DFT results

Crystal, Symmetry, Case, Theory, Result, lab value
titania-II, -, "(100) surface, thickness t = 4.5 Å", PBEsol, electron affinity 4.78 eV, TiO2 (phase not stated): electron affinity = 4.1 eV (from conduction band minimum versus vacuum)
CuAl, "R-3m, #166", "(10-10) surface, thickness t = 7.1 Å", WC, density of states within about 0.2 eV of the Fermi level 0.284 states/eV per atom, -